SiH2Br2* dissociation to SiH2Br* and Br* on C54-phase TiSi2(131) with mixed Si/Ti termination (indexed with a < b < c)
functional: harmonic transition-state theory on rev-vdW-DF2
remark: this method missed its lab check on barriers; it probably has a faster way to split
log10 of the backward rate constant in s⁻¹ (300 °C, per site at unit coverages): 2.1
log10 of the reaction probability per collision from the gas (300 °C): 0.0

elementary step NH3* → NH2* + H* on F-covered Ir(211) with 14.6 preadsorbed F atoms per nm², lateral cell area: 1.09 nm²
functional: harmonic transition-state theory on r²SCAN+rVV10//rev-vdW-DF2
remark: the same calculation in rev-vdW-DF2 missed its lab check on clean surfaces' barriers; the layer rearranges into a lower form than its reference; the layer rearranges into a higher form than its reference, and a lower one may exist; the layer has a lower arrangement that the search missed; the barrier may be too high, as the path starts above the reactants' lowest state; the surface itself rearranges
log10 of the backward rate constant in s⁻¹ (300 °C, per site at unit coverages): 1.4

CH3CH2OH* dissociating to CH2CH2OH* + H* on Ru(0001) at 1.9 chd/nm², 1.59 nm² cell, chd: 1,3-cyclohexadiene
functional: harmonic transition-state theory on RPBE//rev-vdW-DF2
log10 of the backward rate constant in s⁻¹ (300 °C, per site at unit coverages): 5.5

SiH3Cl(ad) → SiH2Cl(ad) + H(ad) on Co/Si-terminated CoSi(100) precovered with PF3 at 4.3 × 10¹⁴ cm⁻², lateral cell area: 1.17 nm²
functional: harmonic transition-state theory on optB88-vdW//rev-vdW-DF2
remark: the same calculation in rev-vdW-DF2 missed its lab check on clean surfaces' barriers
log10 of the backward rate constant in s⁻¹ (300 °C, per site at unit coverages): 11.0
log10 of the reaction probability per collision from the gas (300 °C, if the layer doesn't block it): 0.0